Simulation summary

Compound  System  Theory  Remark  Result
diffusion of subsurface F toward the Si-terminated C54-TiSi<sub>2</sub>(111) surface  axes a < b < c, 1.5 F atoms/nm², from its most stable site up to 2.15 Å deep to that on the surface  r²SCAN+rVV10 on rescaled rev-vdW-DF2 geometries  not checked against measurements; the clean surface is partly reconstructed  overall energy barrier without zero-point correction 0.07 eV
NiAl(110) with 1.1 F per nm² on its terrace  etch step *Ni + *F → NiF(g) (the Ni is an adatom, and takes F from the terrace), 0.92 nm² cell  r²SCAN+rVV10  not checked against measurements; another form of the site takes a further ligand with no barrier; the open-shell product is less sure  overall activation barrier including product desorption (maximum energy increase from any state to a subsequent one) 3.90 eV